Calculated properties

compound & space group & system & theory & remark & result \\
\hline
Ga$_2$AlAs$_3$ & Cc & (0 1 0)-oriented surface, t$_{film}$ = 10.4 Å & LDA & - & theoretical minimum vertical band gap 1.149 eV \\
PbCd$_2$STe$_2$ & P3m1 & - & HSE06 & - & theoretical largest gap near E$_F$ 1.602 eV; theoretical occupied-unoccupied gap 1.602 eV \\
Ti$_7$Sn$_4$ & R$\bar{3}$m & - & r2SCAN-L & doubtful: it includes the strain energy of another functional's geometry & formation enthalpy -0.29 eV/atom \\
TiPd$_2$ & I4/mmm & As$_{\mathrm{Pd}}$, substitution level 1/18 & PBEsol & - & energy of substitution -0.74 eV \\